Computed values

We ran PET-OMat-S (machine-learned potential) on Nb_Hf in cubic Hf4Ru7Ge6 (space group Im-3m, cubic) (1-in-8 replacement) and found that its ΔE_sub is 1.31 eV.
When Sn_Mg (site 1 of 3) in monoclinic Ca6Mg5Al (space group C2/m, monoclinic) (1-in-10 replacement) is calculated with PET-OMat-S (machine-learned potential), the ΔE_sub is -1.40 eV.
We ran DFT (PBEsol) on Al_Pd in L12 Pd3Sn (1-in-24 replacement) and found that its ΔE_sub is -0.50 eV.
When Zn_Si in 2H-carborundum (1-in-18 replacement) is calculated with WC (remark: doubtful: it includes the strain energy of another functional's geometry), the ΔE_sub is 4.34 eV.
We ran HSE06 hybrid DFT on N substituting for C in CsC2O2 (space group C2/m) (1 in 16) and found that its ΔE_sub is 2.14 eV.
We ran DFT-LDA on Si_As (site 2 of 4) in rhombohedral Mn4As6S3 (space group R3m, rhombohedral) (1-in-12 replacement) (remark: doubtful: it includes the strain energy of another functional's geometry) and found that its ΔE_sub is -0.04 eV.
When N substituting for B (3-fold site) in MgCrFe2B4 (space group Pmmm) (1 in 16) is calculated with DFT-LDA (remark: doubtful: it includes the strain energy of another functional's geometry), the ΔE_sub is 3.57 eV.
We ran MACE-MPA-0 (machine-learned potential) on As_Ge (site 2 of 8) in trigonal ordered Sn0.25Si0.25Ge0.5 (space group P3m1, trigonal) (1-in-24 replacement) and found that its ΔE_sub is -0.17 eV.